First-principles data

Compound  System  Functional  Remark  Transition-state energy (relative to the separated reactants) [eV]  Activation barrier (from the adsorbed state) [eV]
amorphous SiO2 with 4.1 OH per nm²  reaction [C10H22Si]H* + RuO4 → [C10H22Si]ORuO2(OH)* at a full inhibitor layer of (dimethylamino)dimethyl(octyl)silane (bound by SiMe2(nOct)(NMe2) + H* → SiC10H23* + C2H7N; 2.8 per nm²), less one molecule per cell,, 1.45 nm² cell  HSE06-D3(BJ)//r²SCAN+rVV10  not checked against measurements; its electronic state is in doubt; one patch of a glass that a learned potential made; the reference layer relaxed to a lower form; the slab has a lower form  0.48  0.97